DFT results

## Na4Sc3PuS8 in R-3m
r²SCAN results
electron DOS mass mde: 5.5 m_e
CB effective density of states at 300 K: 3.2e+20 cm⁻³
separation between the lowest conduction band and the next one of the same spin: 0.00 eV
energy distance to the bottom of the conduction band of opposite spin: 0.09 eV
valence-band hole effective mass: 17 m_e
DOS effective mass m*_DOS (holes): 5.7 m_e

## monoclinic CsCr₅S₈ in C2/m, monoclinic
r²SCAN results
electron DOS mass mde: 3.2 m_e
CB effective density of states at 300 K: 1.4e+20 cm⁻³
separation between the lowest conduction band and the next one of the same spin: 0.09 eV
valence-band hole effective mass: 1.9 m_e
DOS effective mass m*_DOS (holes): 4.2 m_e
effective density of states for holes at T = 300 K: 2.2e+20 cm⁻³

## orthorhombic K₂Li₄SbAs in Pmm2, orthorhombic
r²SCAN results
electron DOS mass mde: 0.29 m_e
CB effective density of states at 300 K: 4e+18 cm⁻³
energy difference between the first and second conduction bands: 0.62 eV
valence-band hole effective mass: 0.49 m_e
DOS effective mass m*_DOS (holes): 1.1 m_e
effective density of states for holes at T = 300 K: 2.9e+19 cm⁻³

## Tl3IrF6 in Immm
r²SCAN results
electron DOS mass mde: 1.4 m_e
CB effective density of states at 300 K: 4.3e+19 cm⁻³
energy difference between the first and second conduction bands: 0.28 eV
valence-band hole effective mass: 19 m_e
DOS effective mass m*_DOS (holes): 25 m_e
effective density of states for holes at T = 300 K: 3.1e+21 cm⁻³

## Mn3Cr3O8 in C2/m
r2SCAN+U results
electron DOS mass mde: 2.1 m_e
CB effective density of states at 300 K: 7.7e+19 cm⁻³
separation between the lowest conduction band and the next one of the same spin: 1.46 eV
energy distance to the bottom of the conduction band of opposite spin: 1.31 eV
valence-band hole effective mass: 2.2 m_e
DOS effective mass m*_DOS (holes): 2.5 m_e

## trigonal NaPmMgBr₆ in P-31c, trigonal
r2SCAN+rVV10 results
electron DOS mass mde: 6.7 m_e
CB effective density of states at 300 K: 4.4e+20 cm⁻³
energy difference between the first and second conduction bands: 0.00 eV
valence-band hole effective mass: 2.1 m_e
DOS effective mass m*_DOS (holes): 3.8 m_e
effective density of states for holes at T = 300 K: 1.8e+20 cm⁻³

## trigonal Rb₃Na(SeO₃)₂ in P-3m1, trigonal
r²SCAN results
electron DOS mass mde: 2.2 m_e
CB effective density of states at 300 K: 8.4e+19 cm⁻³
energy difference between the first and second conduction bands: 0.63 eV
valence-band hole effective mass: 13 m_e
DOS effective mass m*_DOS (holes): 14 m_e
effective density of states for holes at T = 300 K: 1.3e+21 cm⁻³

## monoclinic C₄H₁₄CdCl₂N₂O₅S in P2₁, monoclinic
r2SCAN+rVV10 results
electron DOS mass mde: 0.81 m_e
CB effective density of states at 300 K: 1.8e+19 cm⁻³
energy difference between the first and second conduction bands: 0.80 eV
valence-band hole effective mass: 4.8 m_e
DOS effective mass m*_DOS (holes): 8.8 m_e
effective density of states for holes at T = 300 K: 6.6e+20 cm⁻³

## monoclinic Na₃InCr₂Se₆ in C2/m, monoclinic
r²SCAN results
electron DOS mass mde: 2.3 m_e
CB effective density of states at 300 K: 8.6e+19 cm⁻³
separation between the lowest conduction band and the next one of the same spin: 0.06 eV
energy distance to the bottom of the conduction band of opposite spin: 0.24 eV
valence-band hole effective mass: 1.5 m_e
DOS effective mass m*_DOS (holes): 1.9 m_e

## trigonal Tl₃SnV₂F₉ in P-3m1, trigonal
r2SCAN+U results
electron DOS mass mde: 2.3 m_e
CB effective density of states at 300 K: 8.7e+19 cm⁻³
separation between the lowest conduction band and the next one of the same spin: 0.05 eV
DOS effective mass m*_DOS (holes): 44 m_e
effective density of states for holes at T = 300 K: 7.4e+21 cm⁻³
energy offset ΔE to the next same-spin valence band: 0.00 eV

## triclinic NaBi₃O₂(AsO₄)₂ in P1, triclinic
r²SCAN results
electron DOS mass mde: 0.70 m_e
CB effective density of states at 300 K: 1.5e+19 cm⁻³
energy difference between the first and second conduction bands: 0.59 eV
valence-band hole effective mass: 1.9 m_e
DOS effective mass m*_DOS (holes): 2.9 m_e
effective density of states for holes at T = 300 K: 1.2e+20 cm⁻³

## Na2Co(SeO4)2·2H2O in P-1
r2SCAN+U results
electron DOS mass mde: 0.57 m_e
CB effective density of states at 300 K: 1.1e+19 cm⁻³
separation between the lowest conduction band and the next one of the same spin: 0.27 eV
valence-band hole effective mass: 31 m_e
DOS effective mass m*_DOS (holes): 12 m_e
effective density of states for holes at T = 300 K: 1.1e+21 cm⁻³

## CsInSb in C2/m
r2SCAN+rVV10 results
electron DOS mass mde: 0.34 m_e
CB effective density of states at 300 K: 4.9e+18 cm⁻³
energy difference between the first and second conduction bands: 0.86 eV
valence-band hole effective mass: 0.39 m_e
DOS effective mass m*_DOS (holes): 0.82 m_e
effective density of states for holes at T = 300 K: 1.9e+19 cm⁻³

## monoclinic CsLaCdO₃ in P2₁/m, monoclinic
r²SCAN results
electron DOS mass mde: 0.64 m_e
CB effective density of states at 300 K: 1.3e+19 cm⁻³
energy difference between the first and second conduction bands: 1.31 eV
valence-band hole effective mass: 5.2 m_e
DOS effective mass m*_DOS (holes): 13 m_e
effective density of states for holes at T = 300 K: 1.2e+21 cm⁻³

## monoclinic SrGaOsO₅ in C2/c, monoclinic
r²SCAN results
electron DOS mass mde: 5.4 m_e
CB effective density of states at 300 K: 3.1e+20 cm⁻³
separation between the lowest conduction band and the next one of the same spin: 0.00 eV
valence-band hole effective mass: 2.4 m_e
DOS effective mass m*_DOS (holes): 8.0 m_e
effective density of states for holes at T = 300 K: 5.7e+20 cm⁻³

## C11H7Br2N5O6 in P-1
r2SCAN+rVV10 results
electron DOS mass mde: 8.5 m_e
CB effective density of states at 300 K: 6.2e+20 cm⁻³
energy difference between the first and second conduction bands: 0.01 eV
valence-band hole effective mass: 4.6 m_e
DOS effective mass m*_DOS (holes): 6.0 m_e
effective density of states for holes at T = 300 K: 3.7e+20 cm⁻³

## tetragonal SrHg₄F₁₀ in I4/m, tetragonal
r²SCAN results
electron DOS mass mde: 0.40 m_e
CB effective density of states at 300 K: 6.3e+18 cm⁻³
energy difference between the first and second conduction bands: 3.22 eV
valence-band hole effective mass: 14 m_e
DOS effective mass m*_DOS (holes): 22 m_e
effective density of states for holes at T = 300 K: 2.5e+21 cm⁻³

## trigonal SrNi₂F₆ in P-31m, trigonal
r2SCAN+U results
electron DOS mass mde: 10 m_e
CB effective density of states at 300 K: 8.3e+20 cm⁻³
separation between the lowest conduction band and the next one of the same spin: 0.02 eV
energy distance to the bottom of the conduction band of opposite spin: 0.35 eV
valence-band hole effective mass: 16 m_e
DOS effective mass m*_DOS (holes): 13 m_e

## monoclinic BaCaMnF₇ in P2₁/c, monoclinic
r2SCAN+U results
electron DOS mass mde: 19 m_e
CB effective density of states at 300 K: 2e+21 cm⁻³
separation between the lowest conduction band and the next one of the same spin: 0.00 eV
valence-band hole effective mass: 31 m_e
DOS effective mass m*_DOS (holes): 18 m_e
effective density of states for holes at T = 300 K: 1.9e+21 cm⁻³

## triclinic Bi₂FeGaO₆ in P1, triclinic
r2SCAN+U results
electron DOS mass mde: 0.50 m_e
CB effective density of states at 300 K: 8.8e+18 cm⁻³
separation between the lowest conduction band and the next one of the same spin: 0.27 eV
valence-band hole effective mass: 1.5 m_e
DOS effective mass m*_DOS (holes): 2.0 m_e
effective density of states for holes at T = 300 K: 7.2e+19 cm⁻³

## RbAu3S2 in P-3m1
r2SCAN+rVV10 results
electron DOS mass mde: 0.90 m_e
CB effective density of states at 300 K: 2.1e+19 cm⁻³
energy difference between the first and second conduction bands: 0.93 eV
valence-band hole effective mass: 0.50 m_e
DOS effective mass m*_DOS (holes): 0.97 m_e
effective density of states for holes at T = 300 K: 2.4e+19 cm⁻³

## monoclinic K₁₄Fe₄O₁₃ in P2₁/c, monoclinic
r2SCAN+U results
electron DOS mass mde: 0.59 m_e
CB effective density of states at 300 K: 1.1e+19 cm⁻³
separation between the lowest conduction band and the next one of the same spin: 0.00 eV
valence-band hole effective mass: 48 m_e
DOS effective mass m*_DOS (holes): 13 m_e
effective density of states for holes at T = 300 K: 1.2e+21 cm⁻³

## hexagonal FeCm₄OS₆ in P6₃mc, hexagonal
r²SCAN results
electron DOS mass mde: 5.5 m_e
CB effective density of states at 300 K: 3.3e+20 cm⁻³
separation between the lowest conduction band and the next one of the same spin: 0.10 eV
energy distance to the bottom of the conduction band of opposite spin: 1.27 eV
valence-band hole effective mass: 13 m_e
DOS effective mass m*_DOS (holes): 6.5 m_e

## UMo5O16 in P2
r2SCAN+U results
electron DOS mass mde: 15 m_e
CB effective density of states at 300 K: 1.5e+21 cm⁻³
separation between the lowest conduction band and the next one of the same spin: 0.28 eV
valence-band hole effective mass: 7.4 m_e
DOS effective mass m*_DOS (holes): 8.8 m_e
effective density of states for holes at T = 300 K: 6.6e+20 cm⁻³